Calculated properties

According to r2SCAN+rVV10, the reaction N-SiHCl2* + N → N-SiCl2* + NH (hydrogen abstraction by a radical; following N-H* + SiHCl3 → N-SiHCl2* + HCl; the grafted Si is bonded to one NH of the surface) on β-Si3N4(0001) with respective NH2 and NH surface densities of 6.0 and 6.0 nm⁻² (lateral cell size 1.50 nm²) has a zero-point vibrational energy (ZPVE) correction to the barrier from the adsorbed state of -0.11 eV, a zero-point vibrational energy (ZPVE) correction to the transition state energy with respect to the isolated reactants of -0.10 eV and a ΔZPE (separated reactants → separated products) of -0.05 eV.
According to HSE06 (partly with r2SCAN force constants) + T-matrix and Boltzmann transport, In-site Mn in ZnInGaO4 (#160) (ordered model, q = +1, spin moment 3 μ_B, without phonon-carrier scattering, n_def = 1×10²⁰ cm⁻³) (remark: the same calculation in r2SCAN missed its lab check on dopants that give free carriers; the defect's scattering is probably a little low; leaves out scattering by the defect's spin or reorientation; the change in the bonds probably reaches beyond the atoms calculated; the real, disordered material conducts heat much less well) has an average defect scattering rate of 0.5 THz phonons from the force-constant difference alone of 0.0078 ns⁻¹, an average defect scattering rate of 1 THz phonons from the force-constant difference alone of 0.12 ns⁻¹, an average defect scattering rate of 1.5 THz phonons from the force-constant difference alone of 0.71 ns⁻¹, an average defect scattering rate of 2 THz phonons from the force-constant difference alone of 2.3 ns⁻¹, an average defect scattering rate of 3 THz phonons from the force-constant difference alone of 47 ns⁻¹ and an average defect scattering rate of 4 THz phonons from the force-constant difference alone of 40 ns⁻¹.
At the PBEsol on r2SCAN geometries level, the recoil ejection of O from the surface of bare bixbyite Y2O3(111) (oxygen at the very top of the slab, attached through 3 O–Y bonds, recoiling perpendicularly outward, 0 K, 1.94 nm² cell) (remark: not checked against measurements) shows a vertical dissociation energy for removing a neutral oxygen atom at fixed geometry of 9.88 eV.
According to PBEsol on HSE06 geometries, an O–Zr defect pair (O_N–Zr_Al) in AlN (charge 0, spin 1, about Cs symmetry, nucleus: Zr with 4 N at 2.10 to 2.69 Å and 1 O at 2.21 Å, part of the defect and with the most spin) (remark: hardly checked against measurements for such a metal; the ground state is unsure; much of the isotropic part may be the PAW potential's error; the isotropic part is numerically unsure by about 3 MHz; the orbital term is left out, and may be large; the isotropic part lacks core polarization) has a ⁹¹Zr Fermi contact term A_iso of 34.4 MHz.
According to G0W0@ωB97X-D3(BJ)//ωB97X-D3(BJ), gaseous GeCl(OH)2 (name: chlorodihydroxogermanium) (remark: not checked against measurements) has a binding energy of the occupied level numbered 13 from the HOMO, degenerate sets counted once of 16.7 eV, a binding energy of the occupied level numbered 14 from the HOMO, degenerate sets counted once of 19.4 eV, a binding energy of the occupied level numbered 15 from the HOMO, degenerate sets counted once of 25.2 eV, a binding energy of the occupied level numbered 16 from the HOMO, degenerate sets counted once of 31.3 eV and a binding energy of the occupied level numbered 17 from the HOMO, degenerate sets counted once of 31.8 eV.
According to DFT-HSE06, an In–vacancy defect pair (In_Zn–Va_O) in ZnO (net spin moment: 0 μB for charge +3, 1 μB for charge +2, metastable defect configuration for charge +3) (remark: one charge is never the lowest (negative U); the pair isn't bound at some charges; such energies were too low in their lab check) has a vertical emission energy for radiative electron capture at charge state +3 of 0.70 eV and an E_opt (vertical), hole photoionization to the valence band from charge +3 of 1.84 eV.
At the HSE06 ΔSCF on r2SCAN geometries level, an In atom (with a share of the trapped electrons; neighbours O at 2.09, 2.15, 2.22 and 2.27 Å; nearest metal Zn at 2.61 Å; 2.78 Å from the defect) at interstitial H (charge -1; as a hydroxyl; nearest metals Zn at 2.3 Å, Zn at 2.5 Å, Zn at 2.5 Å, Zn at 2.5 Å and In at 2.8 Å) in non-crystalline In-Zn oxide of metal composition In:Zn = 1:5 (remark: not checked against measurements; a learned potential made the glass; it may ionize in a larger cell; metals trap two of the electrons, and in HSE06 such forms are almost never as stable as charge +1; includes a lasting rearrangement of the glass; without the cell's charged background, about 0.2 eV higher per unit of positive charge) shows a core-electron binding energy shift ΔCEBE of In 3d from the In mean in the defect-free film of -0.88 eV.
According to r2SCAN+rVV10, the band of the in-plane vibration of H bonded to three Mo (the lower in wavenumber of 2 such; one mode per cell) at the reacting site before the step OMe* + H* → MeOH (earlier: MeOH dissociates at a bond to H) on clean Mo(110) (A_cell = 1.1 nm²) (remark: such values missed their lab check in r2SCAN+rVV10) has a harmonic frequency of 802 cm⁻¹ and a ν̃_harm with H replaced by ²H of 568 cm⁻¹.
According to DFT-r2SCAN, NbP (#109) (NbAs-type, uniaxial tension along [001], other stress components relaxed) has an ε_trans (⊥ load, ⊥ [100]) at ε_axial = +1% of -0.2 %, an ε_trans (⊥ load, ⊥ [100]) at ε_axial = +2.5% of -0.6 %, an ε_trans (⊥ load, ⊥ [100]) at ε_axial = +5% of -1.2 %, an ε_trans (⊥ load, ⊥ [100]) at ε_axial = +7.5% of -1.8 %, an ε_trans (⊥ load, ⊥ [100]) at ε_axial = +10% of -2.4 % and an ε_trans (⊥ load, ⊥ [100]) at ε_axial = +12.5% of -2.9 %.
At the DFT-r2SCAN level, a Mg–S defect pair (Mg_Hf–S_O) in baddeleyite-type HfO2 (q = -2, 3-fold coordinated O site, host O–Hf bond lengths 2.04–2.14 Å) (remark: such values missed their lab check, which had only other elements; the frozen core may make Hf's shifts 10 to 20% too large) shows a Hf 4f ΔBE (initial state, defective minus perfect crystal, 2-atom average at 3.1 Å from the defect center) of -0.46 eV, an initial-state Hf 4f core-level shift ΔE_B with respect to the perfect crystal for the atom at 3.2 Å from the defect centre of -0.45 eV, an initial-state Hf 4f core-level shift ΔE_B with respect to the perfect crystal for the atom at 3.4 Å from the defect centre of -0.43 eV and an initial-state Hf 4f core-level shift ΔE_B with respect to the perfect crystal for the atom at 3.9 Å from the defect centre of -0.53 eV.
At the optB88-vdW//rev-vdW-DF2 level, the formation of MoP(PF3)* and PF3* from MoP(PF3)2* on the Mo/N-terminated (001) facet of β-phase Mo2N (remark: the same calculation in rev-vdW-DF2 missed its lab check; the barrier may be too low, as DFT didn't follow the whole path) shows a reaction barrier measured from the adsorbed reactant of 1.10 eV.
At the DFT-HSE06 level, a Si dangling bond (backed by two C and one O) with added H near the interface of SiO2 on 3C-SiC(001) (0.8 Å into the 3C-SiC from interface 2) (remark: one site in one model; a lower structure may be missing; this method missed its lab check) shows a H binding energy at fixed charge state q = 0 (free-atom reference, positive = bound) of 3.39 eV, a binding energy (positive if bound) relative to a free H atom (Fermi level at the VBM of 3C-SiC) of 1.53 eV, a binding energy (positive if bound) relative to a free H atom (Fermi level at mid-gap of 3C-SiC) of 2.65 eV and a binding energy (positive if bound) relative to a free H atom (Fermi level at the CBM of 3C-SiC) of 3.39 eV.